r²SCAN+rVV10 run on BaGeP2Se6 (P21) finished: energy of formation = -0.7 eV/atom
r²SCAN run on Ac2Ge2O7 (Cmc21, orthorhombic) finished: energy of formation = -2.7 eV/atom
r²SCAN+rVV10 run on KGa2I3Br4 (Cm, monoclinic) finished: energy of formation = -1.0 eV/atom
r²SCAN run on Hf2Zr3Ir3H (Cmcm, orthorhombic) finished: energy of formation = -0.8 eV/atom
r²SCAN run on AgCu2AsTe4 (I-42m, tetragonal) finished: energy of formation = -0.1 eV/atom
r²SCAN+rVV10 run on PbCl6 (P4/mmm, tetragonal) finished: energy of formation = -0.6 eV/atom
r²SCAN run on lithium hydrogen sulfide (LiHS) (Ama2, orthorhombic) finished: energy of formation = -0.9 eV/atom; vs observed: LiHS (phase not stated): formation enthalpy = -254.4 kJ/mol, or -0.8789 eV/atom
r²SCAN+rVV10 run on MgCoGe (P4/nmm, tetragonal) finished: energy of formation = -0.2 eV/atom
r²SCAN+rVV10 run on ZnP2S3 (P-1, triclinic) finished: energy of formation = -0.4 eV/atom
r²SCAN run on CdZnS2 (I-42d, tetragonal) finished: energy of formation = -0.9 eV/atom
r²SCAN run on RbGa3 (I-4m2) finished: energy of formation = -0.2 eV/atom
GGA-PBEsol run on Ba2PtBi2 (Immm, orthorhombic) finished: energy of formation = -0.8 eV/atom
DFT-LDA run on Ca2PtPb (P4/mmm) finished: energy of formation = -0.8 eV/atom
r²SCAN run on LaYO2Se (I4mm, tetragonal) finished: energy of formation = -3.4 eV/atom
HSE run on Sn3SiO8 (Cmmm) finished: energy of formation = -1.9 eV/atom
r²SCAN+D4 run on AtO3H (P212121, orthorhombic) finished: energy of formation = -0.6 eV/atom